| crystal | case | functional | remark | minimum He ion energy needed to transfer the threshold recoil energy [eV] | minimum Ne ion energy needed to transfer the threshold recoil energy [eV] | minimum Ar ion energy needed to transfer the threshold recoil energy [eV] | minimum Kr ion energy needed to transfer the threshold recoil energy [eV] | minimum Xe ion energy needed to transfer the threshold recoil energy [eV] | minimum electron kinetic energy needed to reach the recoil threshold [keV] |
|---|---|---|---|---|---|---|---|---|---|
| fluorinated monoclinic HfO2(001), with 7.6 bridging F per nm² | recoil ejection of O from the surface, primary knock-on atom O, 0.21 Å deeper than the outermost atom, 2 O–Hf bonds to the slab, directed along the normal toward vacuum, 1.06 nm² cell, 0 K | r2SCAN molecular dynamics | not checked against measurements; from the kinematics of one elastic head-on hit from behind, so not a sputtering threshold | 16.2 | 10.5 | 12.7 | 19.3 | 26.8 | 70.7 |
| WSe2 (monolayer) | recoil ejection of Se from the surface, outermost Se atom with 3 Se-W bonds to the surface, recoil along the outward surface normal, 1.51 nm² cell, 0 K | r2SCAN molecular dynamics | not checked against measurements; from the kinematics of one elastic head-on hit from behind, so not a sputtering threshold | 33.1 | 9.37 | 6.81 | 6.08 | 6.47 | 185 |
| O/Ru(0001) at a coverage of 4.0 atoms/nm² | recoil ejection of O from the surface, outermost O atom with 3 O-Ru bonds to the surface, recoil along the outward surface normal, 0.76 nm² cell, 0 K | r2SCAN molecular dynamics | this method missed its lab check on differences between elements' cohesive energies; from the kinematics of one elastic head-on hit from behind, so not a sputtering threshold | 9.82 | 6.37 | 7.70 | 11.7 | 16.2 | 44.0 |
| Si0.5Ge0.5(100)-(2×1), with one H on each dimer atom, then modified (H replaced by F: 0.8 per nm²) | recoil ejection of F from the surface, F bonded to 1 surface Si atom and 0.06 Å lower than the highest atom, initial velocity along the outward normal, 1.22 nm² supercell, T = 0 K | r2SCAN molecular dynamics | not checked against measurements; from the kinematics of one elastic head-on hit from behind, so not a sputtering threshold | 11.6 | 6.65 | 7.61 | 11.0 | 15.0 | 54.6 |
| Si3N4(0001) (β phase, OH coverage: 6.0 nm⁻², NH coverage: 6.0 nm⁻²) | recoil ejection of N from the surface, primary knock-on atom N, 1.18 Å deeper than the outermost atom, 3 N–Si bonds to the slab, directed along the normal toward vacuum, 1.50 nm² cell, 0 K | r2SCAN molecular dynamics | not checked against measurements; from the kinematics of one elastic head-on hit from behind, so not a sputtering threshold | 20.0 | 14.3 | 17.9 | 28.1 | 39.6 | 81.6 |
| initially clean TiN(100) with 11.2 F atoms added per nm² | recoil ejection of F from the surface, F recoil perpendicular to and away from the surface, outermost site, 1 F–Ti surface bond, cell area 0.71 nm², 0 K | r2SCAN molecular dynamics | not checked against measurements; from the kinematics of one elastic head-on hit from behind, so not a sputtering threshold | 10.9 | 6.28 | 7.18 | 10.4 | 14.2 | 51.7 |
| pristine MgO(100) | recoil ejection of Mg from the surface, primary knock-on atom Mg, 0.04 Å deeper than the outermost atom, 5 Mg–O bonds to the slab, directed along the normal toward vacuum, 1.41 nm² cell, 0 K | r2SCAN molecular dynamics | not checked against measurements; from the kinematics of one elastic head-on hit from behind, so not a sputtering threshold | 25.3 | 12.4 | 13.1 | 17.7 | 23.3 | 122 |
| fluorinated α-Al2O3(0001), with 15.3 bridging F per nm² | recoil ejection of O from the surface, primary knock-on atom O, 2.07 Å deeper than the outermost atom, 4 O–Al bonds to the slab, directed along the normal toward vacuum, 1.37 nm² cell, 0 K | r2SCAN molecular dynamics | not checked against measurements; it probably has to squeeze past another atom; from the kinematics of one elastic head-on hit from behind, so not a sputtering threshold | 35.4 | 22.9 | 27.7 | 42.0 | 58.4 | 145 |
| Si(111), with one H on each top Si atom, then modified (added HCl: 5.2 per nm²) | recoil ejection of Cl from the surface, kick along the outward normal to the Cl atom, which has 1 Cl-Si bond to the surface and is outermost, 1.15 nm² cell at 0 K | r2SCAN molecular dynamics | this method missed its lab check on differences between elements' cohesive energies; from the kinematics of one elastic head-on hit from behind, so not a sputtering threshold | 16.3 | 6.42 | 5.96 | 7.11 | 8.87 | 88.3 |
| bare α-MoO3(010) | recoil ejection of O from the surface, O recoil perpendicular to and away from the surface, outermost site, 1 O–Mo surface bond, cell area 1.29 nm², 0 K | r2SCAN molecular dynamics | not checked against measurements; may be a few % off, from the pseudopotentials; from the kinematics of one elastic head-on hit from behind, so not a sputtering threshold | 11.3 | 7.34 | 8.87 | 13.5 | 18.7 | 50.3 |
| pristine HfN(100) | recoil ejection of N from the surface, outermost N atom with 5 N-Hf bonds to the surface, recoil along the outward surface normal, 0.82 nm² cell, 0 K | r2SCAN molecular dynamics | not checked against measurements; from the kinematics of one elastic head-on hit from behind, so not a sputtering threshold | 12.9 | 9.23 | 11.6 | 18.2 | 25.6 | 54.2 |
| initially bare Cu(111), then modified (added H: 4.6 per nm²) | recoil ejection of H from the surface, kick along the outward normal to the H atom, which has 3 H-Cu bonds to the surface and is outermost, 0.66 nm² cell at 0 K | r2SCAN molecular dynamics | this method missed its lab check on differences between elements' cohesive energies; from the kinematics of one elastic head-on hit from behind, so not a sputtering threshold | 4.22 | 15.0 | 28.3 | 57.8 | 89.8 | 1.25 |